Calculated properties

r2SCAN gives YCo<sub>2</sub> [P6/mmm] an interband ε2 (0.5 eV) of 35, an interband ε2 (0.75 eV) of 24, an interband ε2 (1 eV) of 21, an interband ε2 (1.25 eV) of 25, an interband ε2 (1.5 eV) of 26 and an interband ε2 (2 eV) of 29. r2SCAN gives La<sub>2</sub>Ni<sub>4</sub>PdP<sub>3</sub> [P-4m2] a mean interband ε2 from 800 to 2500 nm of 23. r2SCAN gives CaLa6Rh4 [P1] a states at the Fermi level of 0.66 per eV per atom. r2SCAN shifted to the HSE06 gap gives CsGd<sub>2</sub>F<sub>7</sub> [Cmmm] a refractive index at 589 nm (along a) of 1.49, a refractive index at 589 nm (along b) of 1.48 and a refractive index at 589 nm (along c) of 1.48. r2SCAN gives Ni3Pt2Al4 [C2/m] a states at the Fermi level of 0.30 per eV per atom. r2SCAN+rVV10 predicts that C<sub>24</sub>H<sub>22</sub>Br<sub>6</sub>N<sub>4</sub>O<sub>2</sub>Pt [P-1] has an elastic constant (C11) of 16.8 GPa, an elastic constant (C12) of 10.1 GPa, an elastic constant (C13) of 12.5 GPa, an elastic constant (C22) of 35.7 GPa, an elastic constant (C23) of 13.5 GPa and an elastic constant (C33) of 22.6 GPa. r2SCAN predicts that Tm<sub>5</sub>Si<sub>3</sub>C [P6<sub>3</sub>/mcm] has an absorption of a small sphere in water (400 to 700 nm) of 15 μm²/μm³ and an absorption of a small sphere in water (700 to 1350 nm) of 6.3 μm²/μm³. r2SCAN predicts that Mg<sub>2</sub>PaPuO<sub>8</sub> [Cmmm] has a mean Bader charge (Mg) of 1.78 e, a mean Bader charge (Pa) of 2.97 e, a mean Bader charge (Pu) of 2.78 e and a mean Bader charge (O) of -1.16 e.